Simulation summary

Heusler Fe2TiSn (space group Fm-3m) was studied in r²SCAN, where its ΔH_f equals -0.12 eV per atom.

Within r²SCAN, InSn2BrCl4 (space group I4/mcm) is found to have a ΔH_f of -1.03 eV per atom.